First-principles data

When Cr$_{3}$MnSn$_{2}$ [P4mm, tetragonal] is calculated with r²SCAN, the density is 8.859 g/cm³, the mean distance to the nearest neighbour is 2.547 Å, the lattice constant a is 3.062 Å, the lattice constant c is 8.965 Å and the mean distance from the Sn site to its 14 nearest neighbours is 2.835 Å.
When CrNiSe$_{2}$ [P$\bar{3}$1m, trigonal] is calculated with GGA-PBEsol (remark: not the ground state), the density is 7.053 g/cm³, the mean distance to the nearest neighbour is 2.507 Å, the lattice constant a is 6.306 Å, the lattice constant c is 5.510 Å and the mean distance from the Ni site to its 6 nearest neighbours is 2.510 Å.
We ran r²SCAN on CMgNi$_{2}$Rh [P4/mmm, tetragonal] and found that its density is 7.346 g/cm³, its mean distance to the nearest neighbour is 2.081 Å, its lattice constant a is 3.809 Å, its lattice constant c is 3.998 Å and its mean distance from the Rh site to its 2 nearest neighbours is 1.999 Å.
We ran GGA-PBEsol on NbRu$_{6}$Si$_{4}$W [I4/mmm, tetragonal] and found that its density is 10.48 g/cm³, its mean distance to the nearest neighbour is 2.521 Å, its lattice constant a is 4.078 Å, its lattice constant c is 18.98 Å, its mean distance from W to its 12 nearest neighbours is 2.803 Å and its mean distance from Nb to its 12 nearest neighbours is 2.803 Å.
When zinc cyanamide [R$\bar{3}$m, rhombohedral] is calculated with r²SCAN, the density is 4.118 g/cm³, the mean distance to the nearest neighbour is 1.465 Å, the lattice constant a is 3.240 Å, the lattice constant c is 14.03 Å and the mean distance from Zn to its 6 nearest neighbours is 2.175 Å.
We ran r²SCAN on LaLuS2 [R-3m] and found that its density is 7.039 g/cm³, its mean distance to the nearest neighbour is 2.757 Å, its lattice constant a is 3.900 Å, its lattice constant c is 20.31 Å and its mean distance from the Lu site to its 6 nearest neighbours is 2.691 Å.
When NbO$_{8}$P$_{2}$Pb [C2/m, monoclinic] is calculated with r²SCAN, the density is 4.893 g/cm³, the mean distance to the nearest neighbour is 1.659 Å, the lattice constant a is 8.288 Å, the lattice constant b is 5.272 Å, the lattice constant c is 7.628 Å and the β of the conventional cell is 93.70 °.
When Zr2SSeTe2 [Pm] is calculated with r2SCAN+D3(BJ), the density is 5.502 g/cm³, the mean distance to the nearest neighbour is 2.695 Å, the lattice constant a is 6.432 Å, the lattice constant b is 3.858 Å, the lattice constant c is 6.674 Å and the β of the conventional cell is 90.15 °.
We ran r²SCAN on Ag$_{2}$Ca$_{2}$La$_{2}$S$_{5}$Se [Cm, monoclinic] and found that its density is 4.577 g/cm³, its mean distance to the nearest neighbour is 2.746 Å, its lattice constant a is 18.39 Å, its lattice constant b is 4.012 Å, its lattice constant c is 8.263 Å and its β of the conventional cell is 104.6 °.
When RaPbSe2 [R-3m] is calculated with HSE06, the density is 7.139 g/cm³, the mean distance to the nearest neighbour is 3.209 Å, the lattice constant a is 4.601 Å, the lattice constant c is 22.50 Å and the mean distance from the Pb site to its 6 nearest neighbours is 3.164 Å.
When Cu$_{2}$Si [Immm, orthorhombic] is calculated with r²SCAN, the density is 7.193 g/cm³, the mean distance to the nearest neighbour is 2.463 Å, the lattice constant a is 2.738 Å, the lattice constant b is 3.537 Å, the lattice constant c is 7.399 Å and the shortest distance from Cu to another atom is 2.463 Å.
We ran GGA-PBEsol on AgAuCa$_{2}$O$_{4}$ [C2/m, monoclinic] and found that its density is 6.901 g/cm³, its mean distance to the nearest neighbour is 2.129 Å, its lattice constant a is 6.854 Å, its lattice constant b is 9.220 Å, its lattice constant c is 3.422 Å and its β of the conventional cell is 92.37 °.